According to HSE, Y$_{2}$NBi [P4/nmm, tetragonal] has an electronic density of states near the Fermi level (within about 0.2 eV) of 0.037 states/eV per atom.
At the BLYP level, CaScAl6 [P4/mmm] (+3% biaxial strain in the (001) plane) shows an electronic density of states near the Fermi level (within about 0.2 eV) of 0.372 states/eV per atom.
At the MS-PBEl level, monoclinic Al5NiNbTi [P2, monoclinic] shows an electronic density of states near the Fermi level (within about 0.2 eV) of 0.666 states/eV per atom.
At the GGA-PBEsol level, Sc$_{3}$AsSeS [Imm2, orthorhombic] (-1.5% biaxial strain in (001), no Poisson relaxation) shows an electronic density of states near the Fermi level (within about 0.2 eV) of 0.425 states/eV per atom, an E$_{strained}$ − E$_{unstrained}$ of 6.220 meV per atom and a mean in-plane normal stress in the tension-positive convention of -3.711 GPa.